First-principles data

DD-PBE0 gives self-trapped holes (a peroxide at charge +2) in amorphous In-Zn oxide (In:Zn = 1:5) (on atoms within a few Å of an O site at the top of the valence band, originally bonded to Zn at 1.94 Å, Zn at 1.99 Å, Zn at 2.03 Å, Zn at 2.06 Å, Fermi level at the conduction band minimum, against the perfect film) (remark: a learned potential made the glass; not checked against measurements, and a related check on crystals missed; one site in one model; includes a lasting rearrangement of the glass) a ΔE_f (charge +2) of 3.86 eV.
LDA on r²SCAN+rVV10 geometries gives a shorted metal-ferroelectric-metal structure of Pca2_1 Hf0.5Zr0.5O2(001) with Mo(110) as top and bottom electrodes (abrupt-interface single-domain slab with 8 cation planes, ordered cation arrangement, film lattice imposed in plane on bcc Mo, zero of polarization at cubic fluorite, 1/6 O inserted at the top interface per topmost cation, P toward the top electrode) (remark: not checked against measurements) an out-of-plane electric field E_z inside the film (negative if antiparallel to P) of -0.5 MV/cm.